Calculated properties

DFT-PBEsol predicts that Re2TaTi in R-3m, #166 has a volume of 15.4 Å³/atom. DFT-HSE06 predicts that CaCl2SSn in Imm2, #44 has a computed least direct gap of 3.23 eV and a computed band gap with spin-orbit coupling of 2.96 eV. DFT-r2SCAN gives the (1-14) surface plane of Lu4S11Sc9Si2 in P-1, #2 a surface energy of 0.71 J/m2. DFT-HSE06 predicts that AgCu3P8 in P1, #1 has a computed band gap of 1.41 eV.